Calculations on Ba2Ag2TeSF2 [P4mm] with r²SCAN yield a VB1–VB2 splitting of 0.00 eV.
Calculations on Bi2O3 [Pm] with r²SCAN yield a VB1–VB2 splitting of 0.75 eV.
With r²SCAN, we obtain for Y2O2(CO3) [Ama2] a VB1–VB2 splitting of 0.00 eV.
With r2SCAN+rVV10, we obtain for C13H10ClNO [P-1] a VB1–VB2 splitting of 0.01 eV.
Calculations on Ra2GeF8 [C2/m] with r²SCAN yield a VB1–VB2 splitting of 0.00 eV.
Calculations on Ag2PdF6 [P-31m] with r²SCAN yield a VB1–VB2 splitting of 0.00 eV.
With r2SCAN+rVV10, we obtain for GaCl2 [Pnna] a VB1–VB2 splitting of 0.00 eV.
With r2SCAN+rVV10, we obtain for C20H10N4O2 [P-1] a VB1–VB2 splitting of 1.53 eV.
With r²SCAN, we obtain for La3BiO3 [C2/m] a VB1–VB2 splitting of 0.00 eV.
With r2SCAN+rVV10, we obtain for C8H4F4N2O4 [C2/c] a VB1–VB2 splitting of 0.17 eV.
Calculations on C3H18N3Na3O9S3 [R-3] with r2SCAN+rVV10 yield a VB1–VB2 splitting of 0.00 eV.
Calculations on La2ZrO5 [Pnma] with r²SCAN yield a VB1–VB2 splitting of 0.00 eV.
With r²SCAN, we obtain for ScGa(BO3)2 [R-3] a VB1–VB2 splitting of 0.00 eV.
Calculations on C17H15IO2S [P-1] with r2SCAN+rVV10 yield a VB1–VB2 splitting of 0.01 eV.
With r2SCAN+rVV10, we obtain for RbOH·3H2O [P21/c] a VB1–VB2 splitting of 0.00 eV.
Calculations on GaNbF6 [P312] with r²SCAN yield a VB1–VB2 splitting of 2.63 eV.
With r2SCAN+rVV10, we obtain for TeSe [Fddd] a VB1–VB2 splitting of 0.48 eV.
With r2SCAN+rVV10, we obtain for C18H32N4O4 [P-1] a VB1–VB2 splitting of 0.00 eV.
Calculations on K3TlI4 [I4/mmm] with r2SCAN+rVV10 yield a VB1–VB2 splitting of 0.94 eV.
With r²SCAN, we obtain for AgBi2CuO2S2 [P-4m2] a VB1–VB2 splitting of 0.44 eV.
With r²SCAN, we obtain for BiCuMgS3 [P21/m] a VB1–VB2 splitting of 0.35 eV.
With r²SCAN, we obtain for BaAg6O4 [Pnna] a VB1–VB2 splitting of 0.00 eV.
Calculations on RbPt2S3 [P-3m1] with r2SCAN+rVV10 yield a VB1–VB2 splitting of 0.03 eV.
With r2SCAN+rVV10, we obtain for Sr4SCl6 [P42/nmc] a VB1–VB2 splitting of 0.00 eV.